r²SCAN+U predicts that CaMn₅O₂₄Sr₇Ti₃ [Cm] has an electron effective mass of 0.45 electron masses.
HSE gives tavorite-type FFeO₄S [P1̄] a calculated band gap of 3.79 eV.
r²SCAN+rVV10 gives C16H16CuN2O10 [P-1] an electrons per atom (filled shells, C 2p) of 2.6, a band centre from the valence band top (filled shells, C 2p) of -5.59 eV, an electrons per atom (filled shells, O 2p) of 4.5 and a band centre from the valence band top (filled shells, O 2p) of -4.48 eV.
r²SCAN+U predicts that Ag₂Ni₂O₆Rh [C2/m] has a plasma frequency of 1.48 eV, a rms Fermi velocity of 1.80 ×10⁵ m/s, a resistivity times mean free path of 44.7 ×10⁻¹⁶ Ω m², a lowest plasma frequency of 1.21 eV, a highest plasma frequency of 1.70 eV and a resistivity times mean free path along best axis of 35.4 ×10⁻¹⁶ Ω m².
r²SCAN+rVV10 gives Sr2Ge2Bi [P4/mbm] a bulk modulus of 47 GPa.
r²SCAN gives AgPbSm [P6₃mc] a bulk modulus of 70 GPa.
HSE predicts that CaO₆Pb₂Ra₃ [P3̄m1] has a calculated least direct gap of 3.47 eV, a calculated band gap with spin-orbit coupling of 3.09 eV and a calculated least direct gap with spin-orbit coupling of 3.34 eV.
Measurements on BrSbSe (Pnma) find a density of 5.57 g/cm³ (298 K, X-ray). r²SCAN+rVV10 gives BrSbSe [Pnma] a shear modulus of 10.1 GPa, a Young's modulus of 26.4 GPa, a Poisson ratio of 0.30, a density of 5.37 g/cm³, a hydrostatic bulk modulus of 21.2 GPa and a universal anisotropy index of 2.0.